Formula, Space group, Case, Method, Result
NbWTa2C4, Cmmm, -, MACE-MPA-0 (machine-learned potential), lowest optical phonon at the zone centre (negative if imaginary) -59.88 cm⁻¹
sodium cadmium orthophosphate, I-4, +1.5% (100) biaxial strain, r²SCAN, lowest optical phonon at the zone centre (negative if imaginary) 103.1 cm⁻¹; mean electronic relative permittivity 2.446; long-wavelength refractive index (mean over directions) 1.564
Pt6ZrSi4, P-6m2, using the ZrNi6Si4 cell parameters, PBEsol, lowest optical phonon at the zone centre (negative if imaginary) 60.39 cm⁻¹
Pt2Ta, Immm, -, r²SCAN, lowest optical phonon at the zone centre (negative if imaginary) 107.5 cm⁻¹
HfGe2, Cmcm, -1.5% biaxial strain in the (001) plane, PET-MAD-S 1.6 (machine-learned potential), lowest optical phonon at the zone centre (negative if imaginary) 80.01 cm⁻¹
ZrSc2N3, Immm, uniaxial strain ε = -0.5% along [010], r²SCAN, lowest optical phonon at the zone centre (negative if imaginary) 211.6 cm⁻¹
Au2Pd3Zr, Cmmm, "(001)-plane biaxial strain: +2%, cell clamped out of plane", HSE06, lowest optical phonon at the zone centre (negative if imaginary) 72.01 cm⁻¹
Ga3AlPAs3, P3m1, -1% biaxial strain in the (0001) plane, r²SCAN, lowest optical phonon at the zone centre (negative if imaginary) 52.84 cm⁻¹
platinum ditelluride, P-3m1, -, HSE06, lowest optical phonon at the zone centre (negative if imaginary) 116.8 cm⁻¹
Zn3Mg3S2Te3Se, Cm, uniaxial strain ε = -1% along [010], PBEsol, lowest optical phonon at the zone centre (negative if imaginary) 32.69 cm⁻¹; mean electronic relative permittivity 6.413; long-wavelength refractive index (mean over directions) 2.533
GaIn3Y4Se2, Pm, "+2.4% strain along [010], no Poisson relaxation", PET-OMat-S (machine-learned potential), lowest optical phonon at the zone centre (negative if imaginary) 57.18 cm⁻¹
SnTi2O6, Ima2, -, r²SCAN, lowest optical phonon at the zone centre (negative if imaginary) -39.49 cm⁻¹